Calculated properties

Compound, Symmetry, Case, Method, Remark, Result
MgZnO₂, #160, "biaxial ε_∥ = +2.4%, (101̄0) plane", MACE-MPA-0+D3(BJ) (machine-learned potential), -, mean atomic volume 12.3 Å3/atom
Pb₄Ge₃Sn, #160, -, rev-vdW-DF2, -, E_f 0.23 eV per atom
Ba3La4O9, R3, -, PBEsol, -, "C44 23.88 GPa; Poisson's ratio ν_H in the Hill approximation 0.354; polycrystalline longitudinal elastic wave velocity v_l 4.786 km/s; speed of sound (shear waves, polycrystal) 2.277 km/s; elastic Debye temperature θ_D 284.5 K"
KAu₃S₂, #164, -, HSE06, -, mean atomic volume 29.3 Å3/atom
NbTaS₃Se, #156, -, r²SCAN+rVV10, -, ρ 6.188 g/cm^3; mean distance to the closest neighbouring atom 2.492 Å; length of lattice vector a 3.397 Å; lattice parameter c 12.05 Å; average distance from the Nb site to its 6 nearest neighbors 2.533 Å
CaPdAuZn, #160, in the CaPdCuZn lattice, PBEsol, -, "density of states within about 0.2 eV of the Fermi energy 0.353 states/eV per atom; mean carrier speed at the Fermi energy 7.674 10⁵ m/s; intraband plasma frequency ω_p (isotropic average) 5.856 eV; ab-plane unscreened plasma frequency 6.382 eV; unscreened plasma frequency along c 4.628 eV; bulk resistivity × MFP, directional mean 12.57 10⁻¹⁶ Ω m²"
Mo₆B₃C, #38, "biaxial ε_∥ = -1%, (001) plane", r2SCAN, -, mean atomic volume 11.2 Å3/atom
CsOsF₆, #166, -, TM, -, E_f -2.18 eV per atom
In₃Bi₃S₂Se₂Te₅, #8, -, r²SCAN+D3(BJ), -, average distance d_avg from Bi to the 6 nearest atoms 2.993 Å; average distance d_avg from In to the 6 nearest atoms 2.966 Å
LiIn3, I4/mmm, -, PET-OMAD-S (machine-learned potential), -, mean atomic volume 22.6 Å3/atom
Y₂Se₂Te, #164, -, DD-PBE0, -, "calculated direct gap E_g,dir 2.252 eV"
Ag4ICl3, Pm-3m, -, r2SCAN, -, mean atomic volume 23.3 Å3/atom
CdAl₄As₄S, #160, "+1% biaxial strain in (101̄0), no Poisson relaxation", PBEsol, -, "E(ε) − E(0) 2.371 meV per atom; average in-plane normal stress (+ tensile, − compressive) 1.610 GPa"
SeICl, #1, -, r²SCAN+D3(BJ), doubtful, unit-cell edge length b 6.063 Å
CaZn₂Ga₃, #191, -, PBEsol, without LO-TO splitting, top zone-centre optical mode 232 1/cm
Cs2TlCl3, Immm, -1.5% biaxial strain in the (001) plane, SCAN0, -, "calculated direct gap E_g,dir 6.043 eV"